Relaxed structures from a DFT study of a Si vacancy near the interface of Al2O3 on 4H-SiC(0001)

They can include metastable forms and reference structures, such as a clean host or a free molecule. Learned potentials proposed many of the starting structures, and made any amorphous part.

A periodic cell (Al100C150H8O162Si149), relaxed in HSE06:
569
Lattice="10.6706 11.0892 0 -11.5242 11.0892 0 0.2194 0.2714 24.2736" pbc="T T T"
C 5.581 9.674 0.019
C 2.532 10.558 0.138
C 7.744 11.894 0.108
C -0.769 3.091 0.219
C -3.779 3.764 0.222
C -4.605 6.68 0.234
C 3.401 7.42 0.236
C -2.399 8.928 0.246
C -5.504 9.649 0.201
C -3.351 11.9 0.16
C -1.205 14.2 0.246
C -4.22 14.845 0.216
C -7.234 15.536 0.209
C 3.862 15.572 0.224
C -5.075 17.762 0.162
C -0.007 19.309 0.224
C 0.044 0.092 0.293
C -7.664 7.533 0.294
C 0.433 8.184 0.27
C -8.514 10.486 0.288
C -0.416 11.23 0.285
C -6.348 12.626 0.347
C 4.743 12.634 0.309
C -2.877 20.002 0.252
C 2.219 2.342 0.374
C 1.278 5.253 0.366
C -1.644 5.99 0.438
C 1.786 13.478 0.392
C 0.851 16.355 0.385
C -2.08 17.082 0.43
Si 4.693 6.261 0.708
Si 6.808 8.431 0.689
Si 6.026 11.342 0.748
Si -2.495 2.519 0.782
Si -6.352 6.218 0.795
Si 1.767 7.023 0.838
Si -4.192 8.424 0.798
Si 0.881 9.925 0.811
Si 8.975 10.681 0.841
Si -5.033 11.379 0.824
Si -2.921 13.628 0.802
Si 5.179 14.371 0.848
Si 0.459 1.844 0.876
Si -3.369 5.46 0.914
Si -7.173 9.226 0.915
Si -10.235 9.906 0.892
Si -2.098 10.701 0.89
Si 3.062 12.146 0.949
Si 0.037 12.955 0.891
Si -5.916 14.386 0.871
Si -3.824 16.566 0.865
Si 1.268 18.125 0.88
Si 2.637 4.075 0.985
Si -1.184 7.703 1.018
Si -8.033 12.173 0.993
Si 2.205 15.171 1.028
Si -1.643 18.802 0.99
Si -0.39 4.75 1.051
Si -0.83 15.851 1.068
C -2.501 2.524 2.72
C -6.362 6.243 2.727
C 4.804 6.45 2.738
C 6.671 8.39 2.682
C -4.187 8.455 2.723
C 0.985 9.91 2.74
C -5.052 11.412 2.747
C 6.041 11.387 2.693
C -2.921 13.624 2.738
C 0.487 1.811 2.777
C 2.643 4.079 2.844
C -3.367 5.481 2.8
C 1.738 6.957 2.777
C -7.21 9.222 2.789
C -10.198 9.933 2.785
C 8.975 10.64 2.751
C -2.06 10.662 2.783
C 3.083 12.089 2.817
C -8.052 12.168 2.839
C 0.08 12.893 2.79
C -5.925 14.425 2.776
C 5.179 14.363 2.755
C -3.799 16.574 2.771
C 1.307 18.068 2.788
C -1.708 18.81 2.85
C -0.382 4.747 2.885
C -1.216 7.709 2.864
C 5.149 7.974 2.908
C 2.198 15.113 2.872
C -0.81 15.841 2.898
C 4.144 8.944 3.03
Si 7.237 10.118 3.341
Si 6.461 13.11 3.347
Si -1.248 1.293 3.38
Si -2.102 4.236 3.428
Si -5.083 5.001 3.393
Si 3.091 5.844 3.398
Si -2.937 7.215 3.417
Si -5.91 7.964 3.366
Si 2.283 8.628 3.381
Si -8.918 8.702 3.415
Si -0.751 9.438 3.41
Si -3.773 10.177 3.391
Si 4.403 10.808 3.38
Si -6.751 10.929 3.42
Si 1.359 11.631 3.399
Si -9.772 11.657 3.416
Si -1.645 12.398 3.395
Si -4.633 13.155 3.374
Si 3.499 13.844 3.426
Si -7.61 13.912 3.43
Si -2.536 15.34 3.427
Si -5.512 16.189 3.38
Si 2.615 16.855 3.426
Si -3.467 18.309 3.374
Si -1.251 20.533 3.41
Si 0.923 3.535 3.451
Si 0.07 6.482 3.462
Si 0.486 14.603 3.465
Si -0.4 17.583 3.46
C -1.238 1.295 5.286
C 0.921 3.525 5.331
C -2.09 4.247 5.318
C -5.078 4.999 5.292
C 3.075 5.793 5.311
C 0.064 6.476 5.344
C -2.937 7.218 5.309
C -5.917 7.959 5.277
C -8.911 8.695 5.308
C 2.227 8.674 5.308
C -0.772 9.44 5.304
C 7.261 10.132 5.266
C -3.781 10.173 5.29
C -6.768 10.919 5.306
C 4.347 10.868 5.298
C 1.343 11.64 5.3
C -9.765 11.652 5.304
C -1.65 12.399 5.298
C -4.644 13.146 5.283
C 6.454 13.112 5.268
C -7.621 13.887 5.317
C 3.482 13.852 5.316
C 0.485 14.605 5.341
C -2.525 15.35 5.319
C -5.509 16.146 5.296
C 2.614 16.837 5.316
C -0.391 17.575 5.337
C -3.43 18.314 5.291
C -1.238 20.533 5.301
Si 0.48 1.788 5.926
Si 2.633 4.031 5.936
Si -0.376 4.749 5.942
Si -3.368 5.491 5.923
Si -6.346 6.238 5.925
Si -1.224 7.716 5.928
Si -4.216 8.452 5.923
Si -7.198 9.189 5.921
Si -10.192 9.925 5.925
Si 0.931 9.922 5.933
Si -2.071 10.67 5.915
Si 8.998 10.656 5.91
Si -5.061 11.409 5.915
Si 6.029 11.397 5.916
Si -8.054 12.15 5.92
Si 3.046 12.124 5.921
Si 0.06 12.874 5.93
Si -2.941 13.622 5.926
Si 8.149 13.613 5.919
Si -5.917 14.385 5.92
Si 5.188 14.358 5.914
Si 2.198 15.1 5.933
Si -0.807 15.838 5.941
Si -3.797 16.584 5.932
Si 1.329 18.062 5.942
Si -1.68 18.814 5.921
Si 4.75 6.24 5.999
Si 1.764 6.973 5.955
Si 6.869 8.449 5.988
Si 3.894 9.186 5.983
C 0.484 1.785 7.809
C 2.623 4.02 7.822
C -0.374 4.745 7.825
C -3.357 5.495 7.806
C 1.769 6.962 7.843
C -1.225 7.717 7.808
C -4.219 8.448 7.81
C 6.862 8.446 7.846
C -7.202 9.186 7.816
C 0.922 9.911 7.819
C -2.079 10.667 7.803
C 9.002 10.665 7.797
C -5.07 11.398 7.8
C 6.023 11.39 7.806
C -8.054 12.146 7.803
C 3.047 12.135 7.808
C 0.063 12.87 7.815
C -2.945 13.618 7.815
C 8.147 13.614 7.81
C -5.908 14.377 7.807
C 5.191 14.364 7.805
C 2.199 15.098 7.82
C -0.802 15.833 7.823
C -3.787 16.59 7.813
C 4.327 17.322 7.814
C 1.334 18.047 7.824
C -1.667 18.805 7.799
C 0.484 21.003 7.808
C 4.754 6.246 7.856
C 3.902 9.18 7.854
Si -0.81 3.01 8.426
Si -1.654 5.996 8.442
Si -2.513 8.942 8.44
Si 8.587 8.944 8.447
Si -8.483 10.423 8.444
Si -0.365 11.14 8.433
Si -3.373 11.886 8.437
Si 7.717 11.889 8.439
Si -6.341 12.64 8.417
Si 4.755 12.64 8.426
Si -9.327 13.375 8.437
Si 1.772 13.373 8.439
Si -1.232 14.098 8.431
Si 3.909 15.593 8.438
Si -2.078 17.081 8.443
Si 3.042 18.548 8.448
Si 0.05 19.275 8.441
Si -0.798 22.23 8.425
Si 1.332 5.235 8.465
Si -4.633 6.721 8.453
Si 3.462 7.464 8.496
Si 0.478 8.188 8.46
Si -5.494 9.673 8.456
Si 5.599 9.686 8.501
Si 2.61 10.427 8.466
Si -4.203 14.875 8.457
Si 6.889 14.876 8.453
Si -7.193 15.589 8.452
Si 0.909 16.319 8.455
Si -5.054 17.803 8.489
C -0.819 2.99 10.3
C -1.637 6.009 10.313
C -4.628 6.714 10.336
C -2.516 8.946 10.319
C 8.577 8.945 10.318
C -8.483 10.43 10.348
C -0.361 11.124 10.316
C -3.395 11.876 10.336
C 7.698 11.878 10.334
C -6.341 12.649 10.287
C 4.753 12.648 10.299
C -9.319 13.377 10.343
C 1.775 13.378 10.343
C -1.246 14.081 10.309
C -7.189 15.588 10.338
C 3.91 15.583 10.337
C -2.062 17.094 10.311
C 3.034 18.539 10.341
C 0.061 19.257 10.331
C -0.791 22.211 10.309
C 1.332 5.215 10.371
C 3.465 7.464 10.388
C 0.49 8.173 10.354
C -5.503 9.662 10.361
C 5.591 9.674 10.407
C 2.613 10.433 10.364
C -4.194 14.895 10.37
C 6.898 14.893 10.37
C 0.906 16.298 10.361
C -5.053 17.802 10.36
Si 0.482 1.768 10.888
Si 2.63 4.007 10.941
Si -0.411 4.727 10.934
Si -7.213 9.171 10.943
Si -2.087 10.662 10.907
Si 9.007 10.663 10.906
Si -8.028 12.16 10.944
Si 3.059 12.165 10.948
Si 0.055 12.859 10.894
Si -2.959 13.598 10.895
Si 8.138 13.601 10.882
Si -5.894 14.36 10.916
Si 5.2 14.36 10.93
Si 2.206 15.097 10.94
Si -0.831 15.817 10.939
Si 4.341 17.319 10.938
Si -1.658 18.813 10.947
Si 0.487 20.972 10.944
Si -3.31 5.551 11.028
Si 4.769 6.226 10.962
Si 1.757 6.93 10.98
Si -1.235 7.728 10.961
Si -4.214 8.428 10.999
Si 6.885 8.431 11.016
Si 3.878 9.195 11.005
Si 0.911 9.892 10.962
Si -5.113 11.391 10.969
Si 5.986 11.41 10.997
Si -3.728 16.636 11.038
Si 1.332 18.014 10.955
H 0.516 1.721 12.36
H 0.086 12.813 12.37
H 4.31 17.294 12.429
O -0.546 4.632 12.51
H 4.741 6.187 12.452
O -1.985 10.735 12.546
O 9.083 10.726 12.536
O 8.018 13.538 12.542
O -0.953 15.737 12.52
O 2.791 4.014 12.614
O 1.859 6.888 12.641
O -1.337 7.897 12.616
O -4.165 8.292 12.597
O 6.928 8.29 12.609
O -7.325 9.256 12.593
O 0.9 9.699 12.607
O -5.336 11.447 12.599
O 5.781 11.52 12.639
O -7.881 12.243 12.62
O 3.177 12.263 12.616
O -3.075 13.535 12.555
O -5.904 14.279 12.584
O 5.189 14.252 12.609
O 2.363 15.096 12.621
O 1.419 17.96 12.613
O -1.758 18.97 12.594
O 0.473 20.758 12.587
O -3.112 5.714 12.654
O 3.742 9.326 12.658
O -3.52 16.802 12.661
Al -6.838 10.824 13.458
Al -7.496 13.984 13.538
Al 3.599 13.967 13.547
Al -1.758 4.023 13.629
Al -2.979 7.402 13.556
Al 4.25 10.953 13.574
Al -3.393 18.5 13.551
Al 2.072 8.516 13.675
Al -0.936 9.435 13.683
Al -4.612 13.437 13.733
Al 6.503 13.359 13.69
Al -2.153 15.16 13.664
Al 1.602 19.544 13.661
Al -1.315 20.473 13.68
Al -1.948 12.114 13.773
Al 9.164 12.069 13.778
Al 2.566 5.419 13.921
Al 2.154 16.474 13.929
O -0.76 2.564 14.111
O -1.183 13.681 14.142
O 10.514 11.065 14.399
O -0.659 11.082 14.492
O -3.385 3.714 14.563
O -2.374 8.865 14.63
O -8.362 10.112 14.582
O -3.562 12.105 14.589
O 7.544 12.072 14.605
O 4.582 12.845 14.607
O -6.375 13.03 14.618
O -3.778 14.845 14.572
O -2.779 19.951 14.601
O 3.943 4.378 14.701
O 2.737 10.134 14.699
O 3.537 15.442 14.714
O 2.482 18.133 14.704
O 2.858 7.082 14.754
O 0.517 8.834 14.78
O 0.077 19.78 14.752
O 1.266 4.532 14.895
Al 1.06 10.946 14.948
Al -9.969 11.029 14.851
O -9.477 12.744 14.851
O 1.554 12.66 14.945
O 0.859 15.599 14.947
Al 0.717 2.769 15.028
O -1.347 5.156 15.003
O -5.939 10.462 15.115
Al 0.293 13.847 15.066
O -1.748 16.278 15.059
O -3.445 6.783 15.242
O 5.146 10.436 15.209
O -3.884 17.886 15.229
Al -3.134 5.079 15.694
Al -3.575 16.203 15.716
Al -4.41 11.177 15.765
Al 6.684 11.171 15.811
Al 0.124 5.461 15.903
Al -7.249 9.588 16.049
Al -0.267 16.555 15.954
Al 3.823 9.563 16.141
Al -2.943 8.37 16.233
Al -6.773 12.435 16.22
Al -3.346 19.44 16.203
Al 4.263 12.378 16.297
Al -7.069 15.43 16.381
Al 4.002 15.427 16.419
Al 2.811 7.118 16.518
Al 2.458 18.219 16.463
O -0.126 2.3 16.587
O 0.891 6.888 16.592
Al 0.373 8.632 16.581
O -10.478 10.605 16.578
O 0.598 17.937 16.618
Al -0.021 19.664 16.582
O 0.623 10.574 16.734
O -0.531 13.469 16.652
O -5.303 15.432 16.737
O -6.528 7.973 16.792
O 4.512 7.957 16.825
O -8.745 8.843 16.835
O 5.768 15.376 16.822
O -3.752 9.998 16.883
O 7.415 9.968 16.855
O -5.121 12.45 16.882
O 5.935 12.458 16.883
O 2.297 8.814 16.991
O -7.608 11.09 17.006
O 3.469 13.815 17.016
O -7.475 13.818 17.114
O -1.787 19.496 17.129
O 3.235 5.456 17.204
O -1.383 8.546 17.205
O -2.183 5.043 17.276
O 3.563 10.983 17.251
O -2.692 16.114 17.32
O 2.829 16.6 17.261
Al 0.277 0.875 17.522
O 0.381 4.594 17.477
Al -0.117 12.023 17.544
O -0.131 15.811 17.612
Al -1.032 3.504 17.688
O -3.794 7.42 17.696
Al -4.685 14.022 17.703
Al -1.509 14.649 17.737
O -4.25 18.522 17.703
Al -9.157 10.393 17.831
Al 6.415 13.953 17.799
O 8.138 13.706 18.029
Al 1.956 10.267 18.136
O -3.005 13.682 18.069
Al -5.465 7.745 18.201
Al 5.62 7.796 18.196
Al 1.911 4.9 18.286
Al -2.48 6.41 18.316
O -9.655 12.116 18.33
Al 1.392 16.319 18.385
Al -2.941 17.514 18.369
O 9.743 11.181 18.527
O -1.443 11.259 18.459
O 1.426 12.082 18.457
Al 2.725 13.29 18.522
Al 7.228 10.229 18.646
Al -8.211 13.09 18.559
O 0.183 20.088 18.602
Al -4.058 10.313 18.656
O 0.555 9.004 18.797
O -5.596 9.451 18.871
Al -1.279 9.486 18.887
O 5.573 9.501 18.871
Al -1.584 20.059 18.952
O -0.428 2.63 19.208
O 2.405 3.422 19.182
O -0.925 13.742 19.224
O 1.828 14.69 19.161
O -1.126 6.937 19.344
O 7.105 11.822 19.341
Al 8.771 12.505 19.332
O 4.103 12.563 19.316
O -8.43 10.01 19.359
Al -2.37 12.563 19.419
O -5.394 14.53 19.358
O -1.706 18.229 19.395
O 1.56 6.053 19.548
O -5.743 6.449 19.529
O 5.211 6.484 19.48
O -2.973 9.252 19.517
Al 4.487 10.825 19.46
O -4.158 11.886 19.534
O -6.894 12.224 19.484
O 5.79 14.491 19.462
O 8.265 9.216 19.591
O -3.03 5.534 19.744
Al 0.526 7.465 19.704
O 2.922 10.038 19.706
Al -6.81 10.414 19.714
O 1.276 17.566 19.69
O -3.513 16.616 19.773
Al 1.385 19.505 19.846
Al -4.669 5.071 19.973
Al -5.17 16.209 19.958
Al 1.019 2.818 20.149
Al 0.5 13.993 20.158
Al -5.558 13.094 20.463
O -7.645 8.2 20.582
O -1.006 9.744 20.747
Al 5.334 13.089 20.651
Al -1.751 6.184 20.899
Al -2.158 17.372 20.937
Al 4.264 6.914 21.027
O -1.273 20.763 20.992
Al -6.645 6.943 21.078
O 2.642 7.631 21.073
O 5.119 11.283 21.09
O -1.838 12.202 21.129
O -9.981 12.432 21.056
O 1.068 12.578 21.078
O 0.767 4.161 21.243
O 9.23 12.271 21.168
O 0.217 15.346 21.214
Al -2.581 9.193 21.348
Al 2.602 9.389 21.342
Al 8.542 9.168 21.411
Al 1.036 16.968 21.446
Al 1.736 5.84 21.451
O 0.081 7.08 21.485
O -6.566 10.351 21.472
Al 10.73 11.349 21.494
O 0.983 20.096 21.549
O 3.525 5.335 21.562
Al -0.192 11.218 21.555
O -7.041 13.581 21.639
O 3.935 13.856 21.635
O 2.969 16.674 21.645
O -2.772 7.392 21.67
O 5.574 7.907 21.705
O -0.563 17.958 21.732
O -3.322 18.493 21.686
O -4.619 5.18 21.809
O -5.316 7.921 21.849
O -4.245 13.419 21.779
O 6.811 13.461 21.812
O -5.144 16.219 21.788
O 1.034 9.796 21.904
O 7.363 10.37 21.912
O -1.794 4.724 22.011
O -3.778 10.37 21.976
O -2.301 15.8 22.013
Al -8.049 9.339 22.071
Al -8.512 12.53 22.141
Al 2.505 12.808 22.132
Al 5.651 9.926 22.222
Al 7.856 12.046 22.342
Al -3.102 12.037 22.4
Al -3.426 3.962 22.534
O 3.912 9.536 22.458
Al -5.306 9.64 22.511
Al -3.886 15.06 22.514
Al -4.78 17.949 22.494
Al -0.449 19.627 22.533
Al -4.183 6.816 22.578
Al -7.461 15.107 22.644
Al -0.187 4.209 22.74
Al 0.022 8.558 22.681
Al 3.488 15.303 22.68
Al -0.705 15.356 22.765
O -1.702 9.118 23.104
O -8.345 10.962 23.059
O 2.588 11.468 23.124
O -2.173 20.191 23.136
O 2.646 2.828 23.191
O 1.183 5.402 23.206
O -7.512 8.076 23.151
O -11.157 11.417 23.152
O -0.513 11.67 23.184
O 2.11 14.139 23.229
O 0.753 16.449 23.249
H -6.132 12.889 23.527
H 4.921 12.908 23.491
H -1.388 6.305 23.622
H -1.794 17.411 23.616
Si 4.014 9.4 24.175
